Q: What does ωB97X-D3(BJ) give for gaseous ZrI3⁻ (triplet, anion of: zirconium triiodide) (remark: a ground state's spin is unsure)?
A: The length of the shortest bond between central Zr and ligand I is 2.753 Å, the longest center-to-ligand Zr–I distance is 2.776 Å, the smallest angle between two Zr–I bonds at the same Zr atom is 109 ° and the ∠(I–Zr–I)_max is 125 °.